Computed values

Task: estimate the LDA (VWN) result for Y3ZnHgIn in No. 139 (remark: doubtful: it includes the strain energy of another functional's geometry).
Answer: energy of mixing from Y3Zn2In and Y3Hg2In in the P4/mmm structure 11.45 meV/atom